First-principles data

1. GaBP2 [P-4m2]: LDA (remark: doubtful: it includes the strain energy of another functional's geometry) energy of mixing from GaP and BP in the F-43m structure 217.9 meV/atom